DFT results

## GdS2Br2 (P-1, triclinic)
r²SCAN+rVV10 results
electrons per atom (filled shells, Gd 5d): 1.8
electrons per atom (filled shells, Gd 4f): 7.1
band centre from the valence band top (filled shells, Gd 4f): -4.07 eV
electrons per atom (filled shells, S 3p): 4.1
electrons per atom (filled shells, Br 4p): 5.4
band centre from the valence band top (filled shells, Br 4p): -1.82 eV

## BiRhBaSb (P4/nmm, tetragonal)
r²SCAN+rVV10 results
electrons per atom (filled shells, Ba 5p): 6.0
band centre from the Fermi level (filled shells, Ba 5p): -13.74 eV
electrons per atom (filled shells, Rh 4d): 8.5
band centre from the Fermi level (filled shells, Rh 4d): -2.73 eV
electrons per atom (filled shells, Bi 6s): 1.8
band centre from the Fermi level (filled shells, Bi 6s): -10.50 eV

## C10H4Cl5NO2S (P-1, triclinic)
r²SCAN+rVV10 results
electrons per atom (filled shells, C 2p): 2.6
band centre from the valence band top (filled shells, C 2p): -4.90 eV
electrons per atom (filled shells, H 1s): 0.7
band centre from the valence band top (filled shells, H 1s): -5.70 eV
electrons per atom (filled shells, O 2p): 4.4
band centre from the valence band top (filled shells, O 2p): -3.43 eV

## LaCoIr2Ga4 (R-3m)
r²SCAN results
electrons per atom (filled shells, La 5d): 2.1
band centre from the Fermi level (filled shells, La 5d): -2.11 eV
electrons per atom (filled shells, La 4f): 0.1
band centre from the Fermi level (filled shells, La 4f): -1.56 eV
electrons per atom (filled shells, Co 3d): 7.9
band centre from the Fermi level (filled shells, Co 3d): -1.86 eV

## CuPt7Ca2P3 (I-4m2, tetragonal)
r²SCAN results
electrons per atom (filled shells, Pt 5d): 9.0
band centre from the Fermi level (filled shells, Pt 5d): -3.66 eV
electrons per atom (filled shells, Cu 3d): 9.8
band centre from the Fermi level (filled shells, Cu 3d): -1.92 eV
electrons per atom (filled shells, P 3p): 3.8
band centre from the Fermi level (filled shells, P 3p): -5.01 eV

## GaNb4C2 (R-3m, rhombohedral)
r²SCAN results
electrons per atom (filled shells, Nb 4d): 4.0
band centre from the Fermi level (filled shells, Nb 4d): -3.04 eV
electrons per atom (filled shells, Ga 4s): 1.1
band centre from the Fermi level (filled shells, Ga 4s): -6.69 eV
electrons per atom (filled shells, Ga 4p): 2.1
band centre from the Fermi level (filled shells, Ga 4p): -3.13 eV

## Al6AuGd2Si4 (R-3m, rhombohedral)
r²SCAN results
electrons per atom (filled shells, Gd 5d): 2.2
band centre from the Fermi level (filled shells, Gd 5d): -3.01 eV
electrons per atom (filled shells, Gd 4f): 7.1
band centre from the Fermi level (filled shells, Gd 4f): -5.81 eV
electrons per atom (filled shells, Au 5d): 9.5
band centre from the Fermi level (filled shells, Au 5d): -6.88 eV

## Ba3Ce2ThAs6 (C2/m)
r²SCAN+rVV10 results
electrons per atom (filled shells, Th 5f): 0.5
band centre from the valence band top (filled shells, Th 5f): -0.68 eV
electrons per atom (filled shells, As 4s): 1.6
band centre from the valence band top (filled shells, As 4s): -9.13 eV
electrons per atom (filled shells, As 4p): 4.1
band centre from the valence band top (filled shells, As 4p): -1.15 eV

## YCeLi2F8 (I-4, tetragonal)
r²SCAN+U results
electrons per atom (filled shells, Ce 5d): 0.9
band centre from the valence band top (filled shells, Ce 5d): -6.43 eV
electrons per atom (filled shells, Ce 4f): 1.2
band centre from the valence band top (filled shells, Ce 4f): -0.33 eV
electrons per atom (filled shells, Y 4d): 0.9
band centre from the valence band top (filled shells, Y 4d): -6.44 eV

## Ga2Au3Cu4 (C2/m, monoclinic)
r²SCAN results
electrons per atom (filled shells, Ga 4p): 2.6
band centre from the Fermi level (filled shells, Ga 4p): -4.30 eV

## MoNaO3F (P21/m, monoclinic)
r²SCAN results
electrons per atom (filled shells, Mo 4d): 3.3
band centre from the valence band top (filled shells, Mo 4d): -3.69 eV
electrons per atom (filled shells, O 2p): 4.7
band centre from the valence band top (filled shells, O 2p): -1.98 eV
electrons per atom (filled shells, F 2p): 5.7
band centre from the valence band top (filled shells, F 2p): -2.09 eV

## barium iodate (C2/c, monoclinic)
r²SCAN results
electrons per atom (filled shells, Ba 5p): 6.0
band centre from the valence band top (filled shells, Ba 5p): -9.74 eV
electrons per atom (filled shells, I 5p): 2.3
band centre from the valence band top (filled shells, I 5p): -4.63 eV
electrons per atom (filled shells, O 2p): 5.0
band centre from the valence band top (filled shells, O 2p): -1.85 eV

## La6Mg5Sb (Cmmm)
r²SCAN results
electrons per atom (filled shells, La 5d): 2.6
band centre from the Fermi level (filled shells, La 5d): -1.22 eV
electrons per atom (filled shells, La 4f): 0.1
band centre from the Fermi level (filled shells, La 4f): -0.79 eV
electrons per atom (filled shells, Sb 5s): 1.5
band centre from the Fermi level (filled shells, Sb 5s): -9.32 eV

## Ga3PtRh (Immm, orthorhombic)
r²SCAN results
electrons per atom (filled shells, Ga 4p): 2.0
band centre from the Fermi level (filled shells, Ga 4p): -4.16 eV

## GaIn2Tl3I6 (C2/m, monoclinic)
r²SCAN+rVV10 results
electrons per atom (filled shells, Ga 4s): 2.0
band centre from the valence band top (filled shells, Ga 4s): -3.94 eV
electrons per atom (filled shells, Ga 4p): 1.0
electrons per atom (filled shells, I 5p): 5.2
band centre from the valence band top (filled shells, I 5p): -2.44 eV

## CdTl2Br3F (Immm, orthorhombic)
r²SCAN+rVV10 results
electrons per atom (filled shells, Tl 6s): 2.0
band centre from the valence band top (filled shells, Tl 6s): -3.54 eV
electrons per atom (filled shells, Tl 6p): 0.6
band centre from the valence band top (filled shells, Tl 6p): -2.17 eV
electrons per atom (filled shells, Cd 4d): 10
band centre from the valence band top (filled shells, Cd 4d): -7.18 eV

## Sn3CaCs4Se9 (R3, rhombohedral)
r²SCAN+rVV10 results
electrons per atom (filled shells, Cs 5p): 6.0
band centre from the valence band top (filled shells, Cs 5p): -7.89 eV
electrons per atom (filled shells, Sn 5s): 1.2
band centre from the valence band top (filled shells, Sn 5s): -7.59 eV
electrons per atom (filled shells, Sn 5p): 2.1
electrons per atom (filled shells, Se 4p): 4.8

## NpU2K2S6 (C2/m, monoclinic)
r²SCAN+rVV10 results
electrons per atom (filled shells, Np 5f): 4.1
band centre from the Fermi level (filled shells, Np 5f): -1.09 eV
electrons per atom (filled shells, S 3p): 4.6
band centre from the Fermi level (filled shells, S 3p): -3.53 eV

## Ba9Nb2O(CN2)N8 (P-1)
r²SCAN results
electrons per atom (filled shells, O 2p): 5.3
band centre from the valence band top (filled shells, O 2p): -1.87 eV
electrons per atom (filled shells, N 2p): 4.4
band centre from the valence band top (filled shells, N 2p): -1.37 eV

## Mg2AgSn (P21/m)
r²SCAN results
electrons per atom (filled shells, Ag 4d): 9.8
band centre from the Fermi level (filled shells, Ag 4d): -5.51 eV
electrons per atom (filled shells, Sn 5s): 1.7
band centre from the Fermi level (filled shells, Sn 5s): -7.60 eV
electrons per atom (filled shells, Sn 5p): 4.0
band centre from the Fermi level (filled shells, Sn 5p): -2.75 eV

## SrAgScSe3 (Pnma)
r²SCAN results
electrons per atom (filled shells, Ag 4d): 9.8
band centre from the valence band top (filled shells, Ag 4d): -4.25 eV
electrons per atom (filled shells, Sc 3d): 1.6
electrons per atom (filled shells, Se 4p): 5.0
band centre from the valence band top (filled shells, Se 4p): -2.57 eV

## Cu2LiFrCl4 (I222, orthorhombic)
r²SCAN+rVV10 results
electrons per atom (filled shells, Cu 3d): 9.8
band centre from the valence band top (filled shells, Cu 3d): -1.18 eV
electrons per atom (filled shells, Cl 3p): 5.7
band centre from the valence band top (filled shells, Cl 3p): -3.68 eV

## Au5RhZr6 (C2/m, monoclinic)
r²SCAN results
electrons per atom (filled shells, Zr 4d): 3.1
band centre from the Fermi level (filled shells, Zr 4d): -2.29 eV
electrons per atom (filled shells, Rh 4d): 8.3
band centre from the Fermi level (filled shells, Rh 4d): -2.81 eV
electrons per atom (filled shells, Au 5d): 9.5
band centre from the Fermi level (filled shells, Au 5d): -5.35 eV

## spinel trinickel tetrasulfide
r²SCAN results
electrons per atom (filled shells, Ni 3d): 8.6
band centre from the Fermi level (filled shells, Ni 3d): -2.82 eV
electrons per atom (filled shells, S 3p): 4.6
band centre from the Fermi level (filled shells, S 3p): -4.48 eV

## Al3SrGe3 (R-3, rhombohedral)
r²SCAN results
electrons per atom (filled shells, Al 3p): 1.9
band centre from the Fermi level (filled shells, Al 3p): -4.06 eV
electrons per atom (filled shells, Ge 4s): 1.4
band centre from the Fermi level (filled shells, Ge 4s): -7.89 eV
electrons per atom (filled shells, Ge 4p): 3.2
band centre from the Fermi level (filled shells, Ge 4p): -2.15 eV

## Zn2Rh2La (I4/mmm, tetragonal)
r²SCAN results
electrons per atom (filled shells, La 5d): 2.2
band centre from the Fermi level (filled shells, La 5d): -2.71 eV
electrons per atom (filled shells, La 4f): 0.2
band centre from the Fermi level (filled shells, La 4f): -1.86 eV
electrons per atom (filled shells, Rh 4d): 8.6
band centre from the Fermi level (filled shells, Rh 4d): -2.12 eV

## Sc4PtCu2Zn (R-3m)
r²SCAN results
electrons per atom (filled shells, Zn 3d): 9.9
band centre from the Fermi level (filled shells, Zn 3d): -7.30 eV

## GdYPBr2 (P3m1)
r²SCAN+rVV10 results
electrons per atom (filled shells, Gd 5d): 2.0
electrons per atom (filled shells, Gd 4f): 7.1
band centre from the Fermi level (filled shells, Gd 4f): -5.92 eV
electrons per atom (filled shells, Y 4d): 1.9
band centre from the Fermi level (filled shells, Y 4d): -3.65 eV
electrons per atom (filled shells, P 3p): 3.9

## HfSr4N4 (P-1, triclinic)
r²SCAN results
electrons per atom (filled shells, Hf 5d): 2.6
band centre from the valence band top (filled shells, Hf 5d): -2.07 eV
electrons per atom (filled shells, N 2p): 4.6
band centre from the valence band top (filled shells, N 2p): -1.20 eV

## Dy2CuS2O14Te2 (P-1, triclinic)
r²SCAN+U results
electrons per atom (filled shells, Dy 5d): 1.1
band centre from the valence band top (filled shells, Dy 5d): -3.61 eV
electrons per atom (filled shells, Cu 3d): 9.2
band centre from the valence band top (filled shells, Cu 3d): -2.90 eV
electrons per atom (filled shells, Te 5s): 1.4
band centre from the valence band top (filled shells, Te 5s): -7.82 eV

## CdNi4Ho (F-43m, cubic)
r²SCAN results
electrons per atom (filled shells, Ho 5d): 2.7
band centre from the Fermi level (filled shells, Ho 5d): -2.67 eV
electrons per atom (filled shells, Ni 3d): 8.9
band centre from the Fermi level (filled shells, Ni 3d): -1.74 eV
electrons per atom (filled shells, Cd 4d): 9.9
band centre from the Fermi level (filled shells, Cd 4d): -9.14 eV

## C8H8Ag2CoN6O11 (P-1)
r²SCAN+rVV10 results
electrons per atom (filled shells, O 2p): 4.8
band centre from the valence band top (filled shells, O 2p): -4.81 eV
electrons per atom (filled shells, N 2p): 3.1
band centre from the valence band top (filled shells, N 2p): -5.18 eV
electrons per atom (filled shells, H 1s): 0.4
band centre from the valence band top (filled shells, H 1s): -8.69 eV